Simulation summary

According to TASK, boron antimonide in F$\bar{4}$3m has a conduction-band effective mass of 0.29 mₑ. According to RPBE, a nanosheet of Cl$_5$IPb$_3$ has a conduction-band effective mass of 0.48 mₑ. According to GGA-PBE, AlGaO$_3$ in Cm (+1.5% biaxial strain in the (100) plane) has a conduction-band effective mass of 0.31 mₑ. According to PBEsol+D3, CdS$_2$Zn in P3m1 (+3% biaxial strain in the (11-20) plane) has a conduction-band effective mass of 0.13 mₑ. At the PBE+D3 level, γ-gallium selenide (-2% biaxial strain in the (0001) plane) shows a conduction-band effective mass of 0.13 mₑ. Experimentally, unstrained GaSe (hexagonal, P63/mmc) has an electron mass of 0.5 m_e (in the basal plane). According to GGA-PBEsol, HfO$_8$Zr$_3$ in Amm2 (-1.5% biaxial strain in the (001) plane) has a conduction-band effective mass of 0.86 mₑ. According to DFT-LDA, strontium selenogallate in Cccm (-1.2% biaxial strain in the (010) plane) has a conduction-band effective mass of 0.32 mₑ. According to PBE+D3, CdSe$_5$Zn$_4$ in I$\bar{4}$m2 (-3% biaxial strain in the (100) plane) has a conduction-band effective mass of 0.09 mₑ. At the GGA-PBEsol level, ClCs$_2$F in R$\bar{3}$m shows a conduction-band effective mass of 0.40 mₑ. At the PBE+D3 level, LuAl3O6 in R3 (+1.5% biaxial strain in the (11-20) plane) shows a conduction-band effective mass of 0.36 mₑ. According to GLLB-SC, GeO$_7$SiY$_2$ in Cm has a conduction-band effective mass of 0.53 mₑ. According to GFN1-xTB (tight binding), Ag$_4$Cl$_3$F in P4/mmm (-1% biaxial strain in the (110) plane) has a conduction-band effective mass of 0.86 mₑ. According to rev-vdW-DF2, molybdenum dibromide dioxide in Cc (+4.5% shear strain between [001] and [010]) has a conduction-band effective mass of 0.98 mₑ. According to GGA-PBEsol, Al$_2$GaP$_3$ in P3m1 (-1.5% biaxial strain in the (11-20) plane) has a conduction-band effective mass of 0.33 mₑ. According to GGA-PBE, Ge$_6$SeSnTe$_6$ in Cm (+4.5% uniaxial strain along [100]) has a conduction-band effective mass of 0.24 mₑ. At the PBE+D3(BJ) level, AgAl$_3$Li$_2$O$_6$ in C2/m (-2.4% biaxial strain in the (001) plane, other dimensions held) shows a conduction-band effective mass of 0.48 mₑ. According to WC, MgZnSeTe in Pmm2 (+1.5% biaxial strain in the (001) plane) has a conduction-band effective mass of 0.13 mₑ. According to DFT-LDA, Li3Hg2SbO6 in C2/m has a conduction-band effective mass of 0.31 mₑ. At the GGA-PBEsol level, CdCl$_4$Zn in I$\bar{4}$ (-1.5% biaxial strain in the (100) plane, other dimensions held) shows a conduction-band effective mass of 0.44 mₑ. According to GGA-PBEsol, a nanosheet of S$_6$Sn$_2$Ti (+2.25% biaxial strain in its plane) (remark: doubtful: the k-points may have missed a band edge, or a crossing of bands) has a conduction-band effective mass of 0.92 mₑ. At the GGA-PBEsol level, LiNa$_3$S$_4$Zn$_2$ in Imm2 (at 20 GPa) shows a conduction-band effective mass of 0.31 mₑ. According to GGA-PBE, InB3N4 in P-6m2 (remark: doubtful: the gap is so narrow that the bands may be inverted) has a conduction-band effective mass of 0.22 mₑ. At the GFN1-xTB (tight binding) level, hexagonal tungsten disulfide (+1.5% biaxial strain in the (0001) plane) shows a conduction-band effective mass of 0.55 mₑ. According to GGA-PBEsol, K$_2$O$_6$SbTa in Fm$\bar{3}$m has a conduction-band effective mass of 0.36 mₑ.